Calculated properties

hexagonal Mn3Ir (space group P63/mmc); optB88-vdW; calculated band-gap energy: 0.00 eV; vs experiment: Mn3Ir (L12 (AuCu3 type), Pm-3m): band gap 0 eV (metallic, no gap)
hexagonal GeSiO4 (space group P63); SCAN; average electron effective mass: 0.53 m₀
HfSi3C2Ge2 (space group R3m); PET-OMat-S (machine-learned potential); elastic modulus C44: 13.66 GPa
MgHg3Zn2S6 (space group P3m1), -0.75% uniaxial strain along [0001]; DFT-r2SCAN; calculated band-gap energy: 0.70 eV
hexagonal NbAl5 (space group P6322), +1.6% axial strain in the [0001] direction; AM05; total energy per atom referenced to zero strain: 1.675 meV per atom; σ (uniaxial, tension positive): 2.506 GPa
GeSSe, 2D form, using the SnSSe cell parameters; DFT-PBE (remark: doubtful); valence band maximum below the vacuum level: 6.77 eV
rhombohedral TaNbC2 (space group R-3m); DFT-PBE; D(E) averaged from about 0.2 eV below to about 0.2 eV above EF: 0.339 states/eV per atom; average electron speed at the Fermi level: 7.181 10⁵ m/s
SnSe (tin(II) selenide), 2D form; DFT-HSE06 (remark: doubtful: the k-points may have missed a band edge, or a crossing of bands); calculated lowest direct band-gap energy E_dir: 1.166 eV
zinc-blende germanium carbide (space group F-43m); LDA (VWN); calculated lowest direct band-gap energy E_dir: 3.192 eV
trigonal CrSe2 (chromium diselenide) (space group P-3m1), -1.5% (0001) biaxial strain; rev-vdW-DF2; net magnetic moment μ: 0.72 μB per atom
trigonal GaAlAsSb (space group P3m1); DFT-PBE; lattice parameter along the a axis: 4.233 Å; c-axis length: 6.966 Å; ρ: 4.508 g/cm^3; mean distance to the closest neighbouring atom: 2.549 Å; shortest Sb–neighbor distance in the first coordination shell: 2.638 Å; largest Sb–ligand distance in the first coordination shell: 2.691 Å
InSbTe3, sheet; BLYP (remark: doubtful); conduction band minimum below the vacuum level: 4.43 eV